Simulation summary

Calculations on an In atom (bonded to 6 O; 2.79 Å from the defect) at interstitial H (charge +1; as a hydroxyl; nearest metals Ga at 2.3 Å, Zn at 2.4 Å, Zn at 2.6 Å, In at 2.8 Å and In at 2.8 Å) in amorphous-phase InGaZnO4 with LAK on r2SCAN geometries (remark: such values missed their lab check, which had only other elements; a learned potential made the glass; includes a lasting rearrangement of the glass; the sign means little, as η is near 1) yield a nuclear quadrupole interaction constant C_Q(¹¹⁵In) of 141 MHz.